Relaxed structures from a DFT study of Ni on Ge's site at the Lomer edge dislocation in Ge (Fd-3m)

They can include metastable forms and reference structures, such as a clean host or a free molecule. Learned potentials proposed many of the starting structures, and made any amorphous part.

The defect in the dipole's cell (Ge559Ni), relaxed in r2SCAN:
560
Lattice="19.962 -20.1924 -2.0262 19.9653 20.1924 1.9898 0 0 16.0607" pbc="T T T"
Ge 20.052 -18.034 -0.012
Ge 18.169 -16.552 -0.014
Ge 22.156 -16.59 -0.018
Ge 20.486 -12.272 -0.016
Ge 24.5 -12.27 -0.022
Ge 16.58 -12.212 -0.013
Ge 12.648 -12.086 -0.01
Ge 14.654 -10.766 -0.013
Ge 18.554 -10.795 -0.015
Ge 22.497 -10.822 -0.021
Ge 26.569 -10.847 -0.026
Ge 8.637 -6.772 -0.007
Ge 12.636 -6.774 -0.013
Ge 16.515 -6.61 -0.016
Ge 20.392 -6.492 -0.021
Ge 24.428 -6.452 -0.025
Ge 28.563 -6.308 -0.027
Ge 32.673 -6.312 -0.028
Ge 10.638 -5.476 -0.009
Ge 6.777 -5.261 -0.004
Ge 14.502 -5.267 -0.013
Ge 18.353 -5.059 -0.02
Ge 22.335 -5.035 -0.023
Ge 26.403 -4.957 -0.026
Ge 34.838 -4.969 -0.024
Ge 30.618 -4.779 -0.028
Ge 9.399 -1.308 -0.01
Ge 11.89 -1.314 -0.012
Ge 5.65 -0.811 -0.001
Ge 15.65 -0.823 -0.02
Ge 1.614 -0.744 0.009
Ge 19.684 -0.748 -0.023
Ge 23.725 -0.695 -0.024
Ge 37.502 -0.693 -0.026
Ge 27.829 -0.553 -0.026
Ge 33.389 -0.554 -0.028
Ge 19.691 -19.444 1.995
Ge 22.336 -15.157 1.991
Ge 18.354 -15.134 1.994
Ge 20.393 -13.7 1.991
Ge 24.426 -13.737 1.986
Ge 16.513 -13.585 1.995
Ge 10.616 -9.423 1.997
Ge 14.649 -9.425 1.994
Ge 18.553 -9.399 1.992
Ge 22.498 -9.368 1.986
Ge 26.574 -9.343 1.982
Ge 30.62 -9.336 1.977
Ge 8.59 -8.101 2
Ge 12.639 -8.105 1.995
Ge 16.578 -7.982 1.992
Ge 20.484 -7.921 1.988
Ge 24.502 -7.92 1.983
Ge 28.591 -7.827 1.98
Ge 10.643 -4.174 1.997
Ge 6.871 -3.897 2.002
Ge 14.418 -3.905 1.993
Ge 18.17 -3.64 1.986
Ge 22.154 -3.6 1.984
Ge 26.271 -3.494 1.981
Ge 34.963 -3.498 1.978
Ge 30.617 -3.241 1.979
Ge 8.874 -2.595 1.999
Ge 12.416 -2.601 1.997
Ge 5.207 -2.195 2.009
Ge 16.096 -2.219 1.989
Ge 20.048 -2.155 1.986
Ge 24.071 -2.112 1.985
Ge 37.158 -2.112 1.979
Ge 28.242 -1.97 1.982
Ge 32.987 -1.974 1.978
Ge 8.282 1.976 2.003
Ge 13.012 1.967 1.991
Ge 4.111 2.115 2.009
Ge 17.182 2.109 1.985
Ge 21.203 2.154 1.982
Ge 25.152 2.221 1.983
Ge 36.063 2.218 1.979
Ge 28.83 2.608 1.98
Ge 32.376 2.6 1.981
Ge 10.645 3.243 1.996
Ge 6.307 3.499 2.003
Ge 14.982 3.49 1.987
Ge 19.097 3.598 1.984
Ge 23.079 3.642 1.984
Ge 26.824 3.912 1.982
Ge 34.38 3.901 1.978
Ge 30.604 4.178 1.98
Ge 8.621 7.829 1.999
Ge 12.67 7.825 1.992
Ge 16.727 7.881 1.968
Ge 20.748 7.915 1.969
Ge 24.628 8.01 1.999
Ge 28.578 8.112 1.985
Ge 10.647 9.334 1.996
Ge 14.684 9.335 1.99
Ge 18.709 9.319 1.982
Ge 22.641 9.441 2.025
Ge 26.566 9.437 1.989
Ge 30.595 9.431 1.981
Ge 24.725 13.597 1.998
Ge 16.853 13.724 2.012
Ge 18.963 15.112 2.037
Ge 22.878 15.139 2.013
Ge 20.911 13.608 2.204
Ge 18.916 10.798 3.926
Ge 20.052 -18.035 4.003
Ge 18.17 -16.553 4.002
Ge 22.156 -16.59 3.999
Ge 20.487 -12.272 3.999
Ge 24.501 -12.27 3.993
Ge 16.581 -12.213 4.002
Ge 12.65 -12.087 4.003
Ge 14.655 -10.766 4.001
Ge 18.555 -10.795 3.999
Ge 22.498 -10.822 3.994
Ge 26.571 -10.847 3.99
Ge 8.643 -6.77 4.006
Ge 12.639 -6.773 4.001
Ge 16.516 -6.609 3.999
Ge 20.393 -6.492 3.994
Ge 24.43 -6.452 3.99
Ge 28.566 -6.308 3.987
Ge 32.681 -6.312 3.979
Ge 10.643 -5.475 4.003
Ge 6.783 -5.26 4.009
Ge 14.505 -5.267 4.001
Ge 18.354 -5.058 3.996
Ge 22.336 -5.035 3.993
Ge 26.405 -4.957 3.989
Ge 34.852 -4.973 3.975
Ge 30.622 -4.78 3.984
Ge 9.4 -1.308 4.007
Ge 11.891 -1.314 4.005
Ge 5.652 -0.807 4.019
Ge 15.65 -0.823 3.997
Ge 1.615 -0.743 4.018
Ge 19.684 -0.748 3.994
Ge 23.725 -0.694 3.992
Ge 37.502 -0.692 3.985
Ge 27.83 -0.554 3.989
Ge 33.39 -0.554 3.985
Ge 7.874 0.565 4.013
Ge 13.422 0.554 4
Ge 3.768 0.7 4.019
Ge 17.527 0.693 3.994
Ge 21.568 0.747 3.991
Ge 25.6 0.823 3.991
Ge 35.62 0.82 3.985
Ge 29.357 1.317 3.987
Ge 31.851 1.311 3.988
Ge 10.648 4.777 4.005
Ge 14.85 4.948 3.998
Ge 6.439 4.96 4.011
Ge 18.915 5.033 3.99
Ge 22.888 5.06 3.99
Ge 26.734 5.275 3.989
Ge 34.467 5.264 3.987
Ge 30.602 5.48 3.988
Ge 8.595 6.31 4.007
Ge 12.696 6.308 4
Ge 16.817 6.442 3.992
Ge 20.851 6.497 3.988
Ge 24.718 6.619 3.99
Ge 28.601 6.778 3.99
Ge 32.601 6.774 3.986
Ge 14.721 10.842 3.995
Ge 26.527 10.782 3.993
Ge 22.468 10.939 3.985
Ge 16.843 12.221 3.992
Ge 24.567 12.219 3.997
Ge 12.695 12.357 4.002
Ge 19.117 16.594 4.01
Ge 23.117 16.566 4.009
Ge 21.223 18.036 4.003
Ni 20.635 12.297 4.076
Ge 20.987 13.693 5.843
Ge 19.686 -19.442 6.013
Ge 22.336 -15.156 6.006
Ge 18.354 -15.135 6.01
Ge 20.393 -13.7 6.006
Ge 24.427 -13.737 6.001
Ge 16.513 -13.586 6.011
Ge 10.637 -9.426 6.012
Ge 14.657 -9.425 6.009
Ge 18.557 -9.399 6.006
Ge 22.5 -9.368 6.001
Ge 26.574 -9.342 5.997
Ge 30.616 -9.333 5.992
Ge 8.623 -8.102 6.012
Ge 12.652 -8.104 6.009
Ge 16.584 -7.981 6.007
Ge 20.487 -7.92 6.003
Ge 24.502 -7.919 5.998
Ge 28.588 -7.827 5.994
Ge 10.643 -4.175 6.012
Ge 6.869 -3.896 6.016
Ge 14.419 -3.906 6.009
Ge 18.17 -3.641 6.002
Ge 22.155 -3.6 5.999
Ge 26.273 -3.494 5.996
Ge 34.967 -3.505 5.984
Ge 30.619 -3.243 5.992
Ge 8.874 -2.597 6.014
Ge 12.417 -2.602 6.012
Ge 5.213 -2.188 6.038
Ge 16.096 -2.22 6.005
Ge 20.048 -2.156 6.002
Ge 24.071 -2.112 5.999
Ge 37.166 -2.126 5.981
Ge 28.244 -1.97 5.996
Ge 32.99 -1.977 5.988
Ge 8.283 1.976 6.021
Ge 13.013 1.967 6.009
Ge 4.112 2.116 6.026
Ge 17.183 2.109 6.002
Ge 21.203 2.155 5.998
Ge 25.152 2.221 5.998
Ge 36.063 2.218 5.994
Ge 28.83 2.608 5.995
Ge 32.376 2.6 5.995
Ge 10.646 3.244 6.013
Ge 6.309 3.499 6.02
Ge 14.983 3.49 6.006
Ge 19.097 3.599 5.999
Ge 23.079 3.643 5.997
Ge 26.824 3.912 5.996
Ge 34.381 3.901 5.994
Ge 30.605 4.178 5.995
Ge 8.624 7.829 6.014
Ge 12.675 7.828 6.007
Ge 16.749 7.909 5.999
Ge 20.745 7.925 5.997
Ge 24.628 8.015 5.977
Ge 28.582 8.112 5.994
Ge 10.65 9.336 6.011
Ge 14.689 9.341 6.001
Ge 18.738 9.369 5.957
Ge 22.641 9.448 5.968
Ge 26.571 9.435 5.995
Ge 30.599 9.43 5.993
Ge 24.728 13.605 5.993
Ge 16.876 13.722 5.983
Ge 18.985 15.122 5.991
Ge 22.922 15.199 6.044
Ge 20.773 12.315 7.939
Ge 20.051 -18.036 8.021
Ge 18.168 -16.554 8.018
Ge 22.156 -16.59 8.014
Ge 20.488 -12.271 8.014
Ge 24.502 -12.27 8.008
Ge 16.583 -12.213 8.017
Ge 12.654 -12.088 8.018
Ge 10.639 -10.764 8.019
Ge 14.658 -10.766 8.016
Ge 18.557 -10.795 8.014
Ge 22.499 -10.821 8.009
Ge 26.572 -10.846 8.005
Ge 8.64 -6.772 8.021
Ge 12.637 -6.773 8.017
Ge 16.516 -6.61 8.015
Ge 20.393 -6.492 8.01
Ge 24.429 -6.451 8.006
Ge 28.562 -6.307 8.002
Ge 32.669 -6.309 7.997
Ge 10.639 -5.476 8.019
Ge 6.777 -5.261 8.022
Ge 14.504 -5.269 8.016
Ge 18.353 -5.059 8.011
Ge 22.335 -5.035 8.008
Ge 26.403 -4.957 8.004
Ge 34.828 -4.96 7.997
Ge 30.615 -4.777 8.001
Ge 9.4 -1.309 8.022
Ge 11.891 -1.315 8.02
Ge 5.655 -0.806 8.043
Ge 15.65 -0.824 8.012
Ge 1.612 -0.739 8.039
Ge 19.685 -0.748 8.009
Ge 23.726 -0.694 8.007
Ge 37.507 -0.704 7.998
Ge 27.83 -0.554 8.004
Ge 33.39 -0.559 7.999
Ge 7.877 0.567 8.033
Ge 13.422 0.553 8.016
Ge 3.77 0.699 8.036
Ge 17.527 0.692 8.009
Ge 21.569 0.747 8.005
Ge 25.601 0.823 8.005
Ge 35.622 0.811 7.996
Ge 29.358 1.316 8.001
Ge 31.853 1.309 8
Ge 10.65 4.779 8.02
Ge 6.44 4.961 8.027
Ge 14.853 4.953 8.014
Ge 18.915 5.034 8.005
Ge 22.89 5.062 8.002
Ge 26.728 5.285 7.995
Ge 34.468 5.261 8.003
Ge 30.601 5.481 8.001
Ge 8.597 6.311 8.022
Ge 12.699 6.311 8.016
Ge 16.825 6.449 8.008
Ge 20.855 6.494 8.004
Ge 24.71 6.633 7.994
Ge 28.602 6.78 8.002
Ge 32.603 6.773 8.001
Ge 18.777 10.83 7.966
Ge 22.676 10.806 8
Ge 26.578 10.775 8.004
Ge 14.699 10.85 8.008
Ge 24.654 12.224 7.997
Ge 16.771 12.272 8
Ge 12.683 12.364 8.015
Ge 19.131 16.577 8.008
Ge 23.117 16.593 8.045
Ge 21.215 18.046 8.021
Ge 19.687 -19.446 10.03
Ge 22.336 -15.155 10.021
Ge 18.354 -15.134 10.025
Ge 20.393 -13.7 10.02
Ge 24.427 -13.737 10.016
Ge 16.514 -13.585 10.024
Ge 10.638 -9.427 10.027
Ge 14.658 -9.426 10.024
Ge 18.557 -9.4 10.022
Ge 22.499 -9.368 10.016
Ge 26.573 -9.342 10.012
Ge 30.614 -9.333 10.008
Ge 8.624 -8.102 10.029
Ge 12.652 -8.104 10.025
Ge 16.584 -7.982 10.022
Ge 20.487 -7.921 10.018
Ge 24.502 -7.919 10.014
Ge 28.587 -7.826 10.01
Ge 10.639 -4.176 10.027
Ge 6.868 -3.903 10.033
Ge 14.417 -3.908 10.024
Ge 18.169 -3.642 10.017
Ge 22.154 -3.601 10.014
Ge 26.271 -3.493 10.012
Ge 34.956 -3.5 10.008
Ge 30.614 -3.24 10.009
Ge 8.87 -2.598 10.028
Ge 12.415 -2.606 10.026
Ge 5.194 -2.212 10.043
Ge 16.095 -2.222 10.019
Ge 20.048 -2.157 10.016
Ge 24.071 -2.112 10.015
Ge 37.153 -2.116 10.01
Ge 28.242 -1.968 10.012
Ge 32.983 -1.973 10.009
Ge 8.286 1.978 10.037
Ge 13.015 1.968 10.023
Ge 4.111 2.116 10.042
Ge 17.184 2.11 10.016
Ge 21.205 2.156 10.012
Ge 25.153 2.223 10.011
Ge 36.068 2.205 10.011
Ge 28.829 2.61 10.005
Ge 32.376 2.597 10.009
Ge 10.649 3.246 10.029
Ge 6.31 3.499 10.035
Ge 14.986 3.493 10.022
Ge 19.1 3.6 10.014
Ge 23.08 3.645 10.012
Ge 26.823 3.916 10.006
Ge 34.384 3.893 10.009
Ge 30.607 4.178 10.008
Ge 8.626 7.831 10.029
Ge 12.678 7.831 10.023
Ge 16.761 7.927 10.008
Ge 20.761 7.924 10.008
Ge 24.656 7.991 10.011
Ge 28.589 8.109 10.011
Ge 10.651 9.338 10.026
Ge 14.69 9.349 10.017
Ge 18.762 9.386 9.994
Ge 22.684 9.41 10.013
Ge 26.585 9.433 10.011
Ge 24.732 13.586 10.013
Ge 16.839 13.735 10.015
Ge 20.868 13.705 10.005
Ge 22.9 15.146 10.028
Ge 18.927 15.159 10.022
Ge 20.051 -18.035 12.035
Ge 18.169 -16.552 12.031
Ge 22.155 -16.589 12.027
Ge 20.487 -12.272 12.029
Ge 24.502 -12.27 12.023
Ge 16.583 -12.213 12.032
Ge 12.654 -12.089 12.033
Ge 10.639 -10.764 12.034
Ge 14.657 -10.767 12.031
Ge 18.556 -10.795 12.03
Ge 22.498 -10.821 12.024
Ge 26.571 -10.846 12.02
Ge 8.639 -6.773 12.038
Ge 12.636 -6.774 12.033
Ge 16.515 -6.61 12.03
Ge 20.392 -6.493 12.025
Ge 24.428 -6.452 12.021
Ge 28.561 -6.307 12.018
Ge 32.667 -6.309 12.016
Ge 10.638 -5.477 12.035
Ge 6.776 -5.263 12.042
Ge 14.503 -5.269 12.032
Ge 18.353 -5.059 12.026
Ge 22.334 -5.035 12.023
Ge 26.402 -4.957 12.019
Ge 34.826 -4.961 12.017
Ge 30.614 -4.777 12.017
Ge 9.398 -1.311 12.036
Ge 11.888 -1.319 12.032
Ge 5.644 -0.819 12.05
Ge 15.65 -0.825 12.025
Ge 19.685 -0.748 12.023
Ge 23.726 -0.693 12.021
Ge 37.508 -0.71 12.027
Ge 27.829 -0.551 12.02
Ge 33.387 -0.557 12.019
Ge 13.421 0.548 12.029
Ge 7.871 0.561 12.041
Ge 3.768 0.697 12.049
Ge 17.528 0.691 12.023
Ge 21.57 0.747 12.02
Ge 25.601 0.826 12.02
Ge 35.622 0.809 12.024
Ge 29.354 1.322 12.017
Ge 31.85 1.313 12.019
Ge 10.651 4.781 12.035
Ge 6.44 4.962 12.041
Ge 14.858 4.96 12.025
Ge 18.917 5.034 12.02
Ge 22.893 5.062 12.019
Ge 26.739 5.273 12.018
Ge 34.47 5.261 12.015
Ge 30.605 5.478 12.017
Ge 8.597 6.312 12.037
Ge 12.7 6.313 12.031
Ge 16.831 6.46 12.02
Ge 20.856 6.496 12.02
Ge 24.727 6.617 12.021
Ge 28.606 6.777 12.018
Ge 32.604 6.771 12.014
Ge 14.693 10.849 12.028
Ge 18.76 10.823 12.019
Ge 22.688 10.799 12.026
Ge 26.583 10.77 12.021
Ge 24.66 12.22 12.025
Ge 16.76 12.275 12.028
Ge 20.764 12.279 12.035
Ge 12.679 12.366 12.032
Ge 19.113 16.59 12.037
Ge 23.088 16.554 12.042
Ge 21.21 18.041 12.035
Ge 1.614 -0.745 12.053
Ge 19.69 -19.444 14.042
Ge 22.335 -15.156 14.036
Ge 18.353 -15.133 14.04
Ge 20.392 -13.7 14.036
Ge 24.425 -13.737 14.031
Ge 16.512 -13.585 14.04
Ge 10.636 -9.428 14.042
Ge 14.656 -9.426 14.039
Ge 18.556 -9.4 14.037
Ge 22.499 -9.369 14.031
Ge 26.572 -9.342 14.027
Ge 30.614 -9.334 14.024
Ge 8.621 -8.104 14.046
Ge 12.651 -8.105 14.041
Ge 16.583 -7.982 14.038
Ge 20.486 -7.921 14.034
Ge 24.501 -7.92 14.029
Ge 28.586 -7.827 14.026
Ge 10.638 -4.176 14.043
Ge 6.867 -3.901 14.049
Ge 14.415 -3.907 14.039
Ge 18.169 -3.641 14.032
Ge 22.154 -3.6 14.029
Ge 26.271 -3.494 14.026
Ge 34.961 -3.504 14.03
Ge 30.616 -3.242 14.025
Ge 8.87 -2.597 14.045
Ge 12.413 -2.604 14.042
Ge 16.095 -2.221 14.034
Ge 20.048 -2.156 14.031
Ge 24.071 -2.111 14.029
Ge 37.165 -2.134 14.043
Ge 28.242 -1.968 14.027
Ge 32.987 -1.975 14.027
Ge 8.281 1.976 14.047
Ge 13.011 1.965 14.032
Ge 17.182 2.108 14.028
Ge 21.204 2.154 14.027
Ge 25.153 2.221 14.028
Ge 36.062 2.219 14.026
Ge 28.829 2.61 14.028
Ge 32.375 2.601 14.027
Ge 10.645 3.243 14.04
Ge 6.307 3.499 14.048
Ge 14.981 3.487 14.028
Ge 19.099 3.597 14.028
Ge 23.081 3.642 14.027
Ge 26.823 3.915 14.031
Ge 34.379 3.902 14.024
Ge 30.604 4.18 14.026
Ge 8.624 7.83 14.045
Ge 12.677 7.829 14.039
Ge 16.757 7.921 14.032
Ge 20.761 7.92 14.029
Ge 24.656 7.988 14.03
Ge 28.588 8.108 14.027
Ge 10.65 9.337 14.042
Ge 14.688 9.347 14.038
Ge 18.757 9.377 14.035
Ge 22.684 9.406 14.036
Ge 26.584 9.432 14.031
Ge 24.73 13.583 14.039
Ge 16.835 13.732 14.045
Ge 18.924 15.155 14.049
Ge 5.196 -2.21 14.058
Ge 4.11 2.116 14.055
Ge 20.863 13.698 14.073
Ge 22.894 15.138 14.054
Ge 13.422 0.553 16.043
Ge 17.527 0.692 16.038
Ge 21.569 0.747 16.036
Ge 25.6 0.824 16.037
Ge 35.619 0.819 16.03
Ge 29.357 1.317 16.034
Ge 31.85 1.312 16.034
Ge 10.647 4.777 16.048
Ge 14.845 4.942 16.032
Ge 18.913 5.028 16.033
Ge 22.893 5.057 16.034
Ge 26.729 5.282 16.041
Ge 34.465 5.265 16.033
Ge 30.599 5.482 16.035
Ge 12.695 6.307 16.044
Ge 16.813 6.431 16.025
Ge 20.855 6.484 16.033
Ge 24.711 6.629 16.046
Ge 28.599 6.781 16.037
Ge 32.599 6.775 16.032
Ge 14.695 10.847 16.048
Ge 26.577 10.773 16.039
Ge 12.68 12.363 16.05
Ge 7.872 0.565 16.055
Ge 3.767 0.698 16.062
Ge 6.438 4.961 16.056
Ge 8.595 6.31 16.052
Ge 18.766 10.811 16.061
Ge 22.674 10.797 16.05
Ge 24.648 12.218 16.053
Ge 16.767 12.267 16.055
Ge 20.76 12.292 16.133
Ge 19.133 16.565 16.07
Ge 23.09 16.554 16.062
Ge 21.213 18.038 16.053
